Computed values

formula & space group & functional & remark & net magnetization [μB/atom] \\
\hline
potassium sodium niobium oxide KNaNb$_2$O$_4$ & P$\bar{3}$m1, no. 164 & r2SCAN+rVV10 & - & 0.0 \\
Li$_3$Ca$_2$SbO$_6$ & C2/m, no. 12 & DFT-r2SCAN & - & 0.0 \\
hafnium tantalum oxide HfTa$_2$O$_7$ & Ima2, no. 46 & r2SCAN+rVV10 & - & 0.0 \\
manganese carbide Mn$_2$C & Pbcn, no. 60 & DFT-r2SCAN & - & 1.8 \\
lanthanum copper zirconium nitride LaCuZrN$_2$ & P4/nmm, no. 129 & DFT-r2SCAN & - & 0.0 \\
magnesium niobium vanadium nitride Mg$_2$Nb$_3$VN$_6$ & P6$_3$/mcm, no. 193 & DFT-r2SCAN & the magnetic order is undecided & 0.0 \\
murashkoite (FeP) & - & DFT-r2SCAN & - & 0.0 \\
PdHfO4 & P-3m1 & DFT-r2SCAN & - & 0.0 \\
MgHf$_2$Ta$_2$N$_6$H$_2$ & R$\bar{3}$m, no. 166 & DFT-r2SCAN & - & 0.0 \\
Cr(CO$_2$)(C$_2$O$_4$) & Cmcm, no. 63 & r2SCAN+U+rVV10 & - & 0.0 \\
K2NiF4-type Ba2RuO4 & I4/mmm & DFT-r2SCAN & the magnetic order is undecided & 0.3 \\
scandium gallium arsenide ScGa$_5$As & P2/m, no. 10 & DFT-r2SCAN & - & 0.0 \\
Ho4Ga2AlSi2 & Cmcm & DFT-r2SCAN & 4f moments left out; the magnetic order is undecided & 0.0 \\
beryllium zinc phosphide BeZnP$_2$ & Cmcm, no. 63 & DFT-r2SCAN & - & 0.0 \\
(NH4)3NaLiAl7TiF30 & P1 & DFT-HSE06 & - & 0.0 \\
bismuth nickel oxide BiNi$_3$O$_6$ & R$\bar{3}$, no. 148 & r2SCAN+U+rVV10 & - & 0.1 \\
Mg3GeO5 & Cmcm & DFT-r2SCAN & - & 0.0 \\
ZrSeF2 & P2/m & r2SCAN+rVV10 & - & 0.0 \\
intermetallic Pd$_2$MnGa & I4/mmm, no. 139 & DFT-r2SCAN & - & 1.1 \\
Ni6Ir & I4/mmm & DFT-r2SCAN & - & 0.7 \\
intermetallic MnIr & P4/mmm, no. 123 & DFT-PBEsol & - & 0.0 \\
Zn$_2$GeN$_2$ & P1, no. 1 & DFT-r2SCAN & - & 0.0 \\
sodium iron oxide NaFe$_5$O$_8$ & P$\bar{3}$c1, no. 165 & r2SCAN+U & - & 0.0 \\
CuInXeBr$_4$ & P$\bar{3}$, no. 147 & r2SCAN+rVV10 & - & 0.0 \\